First-principles data

Calculations on an Ag-for-Pt substitution in ZrPtGe (zirconium platinum germanide) (space group #216) (1-in-8 replacement) with vdW-DF-C09 (remark: doubtful) yield a net μ_spin per cell of 0.234 Bohr magnetons and a largest on-site spin moment of 0.017 Bohr magnetons.

With DFT-LDA, we obtain for In substituting for Zn (site 2 of 3) in MgZn3O4 (space group P3m1) (16.7% In) (remark: doubtful) a net μ_spin per cell of 0.137 Bohr magnetons and a largest on-site spin moment of 0.028 Bohr magnetons.

With GGA-PBEsol, we obtain for a neutral missing As atom (site 2 of 2) in ordered AlP0.5As0.5 (space group #115) (calculated in a cell of 24 atoms) (remark: doubtful) a net μ_spin per cell of 0.334 Bohr magnetons and a largest on-site spin moment of 0.026 Bohr magnetons.

Calculations on Nb substituting for Si (site 1 of 2) in HfZrSi2O8 (space group Cm) (1 in 6) with GGA-PBEsol yield a net μ_spin per cell of 1 Bohr magnetons.

Calculations on Se substituting for I (4-fold site) in RbPb2I5 (space group I4/mcm) (5% Se) with GGA-PBEsol yield a net μ_spin per cell of 1 Bohr magnetons and a largest on-site spin moment of 0.420 Bohr magnetons.

With BLYP, we obtain for a Ni-for-Zn substitution (site 1 of 4) in MgZn2O3 (magnesium zinc oxide) (space group #156) (1-in-12 replacement) a net μ_spin per cell of 2.044 Bohr magnetons and a largest on-site spin moment of 1.570 Bohr magnetons.

With GGA-PBEsol, we obtain for a neutral missing Cl atom (6-fold site) in MgAg6Cl8 (magnesium silver chloride) (space group #225) (calculated in a cell of 30 atoms) (remark: doubtful) a net μ_spin per cell of 0.162 Bohr magnetons and a largest on-site spin moment of 0.022 Bohr magnetons.

With GGA-PBEsol, we obtain for a neutral missing Nb atom in NbTaLiNaO6 (space group #146) (calculated in a cell of 40 atoms) a net μ_spin per cell of 5 Bohr magnetons and a largest on-site spin moment of 0.715 Bohr magnetons.

Calculations on Bi substituting for Cd in PbCdSSe (space group P3m1) (1 in 9) with r2SCANh (remark: doubtful) yield a net μ_spin per cell of 1 Bohr magnetons.

Calculations on Bi substituting for Se in InGaSeTe (space group P-6m2) (25% Bi) with PBE+D3(BJ) (remark: doubtful) yield a net μ_spin per cell of 0.184 Bohr magnetons and a largest on-site spin moment of 0.056 Bohr magnetons.

With GGA-PBEsol, we obtain for a neutral P interstitial in CuPt-ordered In2PAs (space group R3m) (28-atom cell) a net μ_spin per cell of 0.926 Bohr magnetons and a largest on-site spin moment of 0.138 Bohr magnetons.

Calculations on a neutral missing N atom (site 3 of 4) in ordered Ge1.5Sn1.5N4 (space group #5) (calculated in a cell of 28 atoms) with GGA-PBEsol (remark: doubtful: the moment doesn't fit the electron count, so bands are partly filled on this k-mesh) yield a net μ_spin per cell of 0.630 Bohr magnetons and a largest on-site spin moment of 0.048 Bohr magnetons.

With GGA-PBEsol, we obtain for a neutral In-on-P antisite defect (site 2 of 2) in ordered InP0.75As0.25 (space group #38) (calculated in a cell of 32 atoms) (remark: doubtful) a net μ_spin per cell of 0.461 Bohr magnetons and a largest on-site spin moment of 0.056 Bohr magnetons.

With DFT-LDA, we obtain for the neutral vacancy (site 4 of 4) in Si (space group #12) (calculated in a cell of 48 atoms) (remark: doubtful: the moment doesn't fit the electron count, so bands are partly filled on this k-mesh) a net μ_spin per cell of 0.710 Bohr magnetons and a largest on-site spin moment of 0.110 Bohr magnetons.

With r2SCAN meta-GGA, we obtain for a neutral Se-on-Mo antisite defect (site 2 of 3) in ordered W0.25Mo0.75Se2 (space group #25) (calculated in a cell of 24 atoms) (remark: doubtful: the moment doesn't fit the electron count, so bands are partly filled on this k-mesh) a net μ_spin per cell of 0.635 Bohr magnetons and a largest on-site spin moment of 0.395 Bohr magnetons.

Calculations on B substituting for C in SiCO4 (space group P21) (1 in 4) with PBEsol+D3 yield a net μ_spin per cell of 1 Bohr magnetons and a largest on-site spin moment of 0.244 Bohr magnetons.

Calculations on F substituting for O (next to 1 Hf and 1 Zr) in Ba2HfZrO6 (space group P4/mmm) (16.7% F) with RPBE (remark: doubtful: the moment doesn't fit the electron count, so bands are partly filled on this k-mesh) yield a net μ_spin per cell of 0.520 Bohr magnetons and a largest on-site spin moment of 0.260 Bohr magnetons.

With PBE+D3(BJ), we obtain for a neutral Ga-on-Se antisite defect (site 1 of 3) in GaIn3Se3S (space group #156) (calculated in a cell of 32 atoms) (remark: doubtful: the moment doesn't fit the electron count, so bands are partly filled on this k-mesh) a net μ_spin per cell of 0.556 Bohr magnetons and a largest on-site spin moment of 0.082 Bohr magnetons.

With DFT-LDA, we obtain for a neutral missing O atom in rutile (TiO2) (calculated in a cell of 24 atoms) (remark: doubtful) a net μ_spin per cell of 0.418 Bohr magnetons and a largest on-site spin moment of 0.101 Bohr magnetons.

With GGA-PBE, we obtain for a neutral Al vacancy in Al4AsP3 (space group P-43m) (32-atom cell) (remark: doubtful: the moment doesn't fit the electron count, so bands are partly filled on this k-mesh) a net μ_spin per cell of 1.889 Bohr magnetons and a largest on-site spin moment of 0.168 Bohr magnetons.

Calculations on Bi substituting for Sn in TiSn2Se6 (space group P-3m1) (1 in 8) with DFT-LDA (remark: doubtful) yield a net μ_spin per cell of 0.003 Bohr magnetons and a largest on-site spin moment of 0.000 Bohr magnetons.

Calculations on a Pb-for-In substitution (site 1 of 3) in ordered Sc0.5In0.5N (space group #156) (1-in-9 replacement) with PBE0 (remark: doubtful) yield a net μ_spin per cell of 0.500 Bohr magnetons and a largest on-site spin moment of 0.124 Bohr magnetons.

With PBE+D3(BJ), we obtain for a neutral missing Cd atom (next to 4 Se) in Cd2Mg2Se3Te (space group #156) (calculated in a cell of 32 atoms) (remark: doubtful: the moment doesn't fit the electron count, so bands are partly filled on this k-mesh) a net μ_spin per cell of 0.919 Bohr magnetons and a largest on-site spin moment of 0.156 Bohr magnetons.

With PBEsol+U, we obtain for a neutral missing Cs atom in CdFeCs2C6N6 (space group #225) (calculated in a cell of 32 atoms) a net μ_spin per cell of 1 Bohr magnetons and a largest on-site spin moment of 0.498 Bohr magnetons.

With r2SCAN+rVV10, we obtain for N substituting for O (site 3 of 3) in Li3AsO4 (space group Pmn21) (1 in 16) a net μ_spin per cell of 1 Bohr magnetons and a largest on-site spin moment of 0.573 Bohr magnetons.

Calculations on a neutral Al vacancy (site 4 of 4) in GaAl2N3 (space group P3m1) (48-atom cell) with GGA-PBEsol (remark: doubtful) yield a net μ_spin per cell of 2.938 Bohr magnetons.

Calculations on a neutral H interstitial in BaTiSi3O9 (space group P-6c2) (28-atom cell) with DFT-LDA yield a net μ_spin per cell of 1 Bohr magnetons and a largest on-site spin moment of 0.523 Bohr magnetons.

Calculations on Ag substituting for Cd (site 2 of 2) in MgCd2Zn3O6 (space group P3m1) (1 in 6) with PW91 (remark: doubtful: the moment doesn't fit the electron count, so bands are partly filled on this k-mesh) yield a net μ_spin per cell of 0.827 Bohr magnetons and a largest on-site spin moment of 0.238 Bohr magnetons.

With PBE+D3, we obtain for a Hg-for-In substitution in InGa2AlO6 (indium gallium aluminum oxide) (space group #146) (1-in-4 replacement) a net μ_spin per cell of 1 Bohr magnetons and a largest on-site spin moment of 0.138 Bohr magnetons.

Calculations on a neutral Ga-on-Se antisite (site 1 of 2) in gamma-GaSe (space group R3m) (under +2% of biaxial strain in the (0001) plane, 28-atom cell) with PBEsol+D3 yield a net μ_spin per cell of 0.992 Bohr magnetons and a largest on-site spin moment of 0.222 Bohr magnetons.

With DFT-LDA, we obtain for a C-for-N substitution (next to 1 Ge and 3 Si) in GeSi2N4 (space group #74) (1-in-16 replacement) a net μ_spin per cell of 1 Bohr magnetons and a largest on-site spin moment of 0.178 Bohr magnetons.

Calculations on a neutral missing Si atom (site 4 of 4) in SnGeSi4N8 (space group #6) (calculated in a cell of 28 atoms) with DFT-LDA yield a net μ_spin per cell of 3.999 Bohr magnetons and a largest on-site spin moment of 0.809 Bohr magnetons.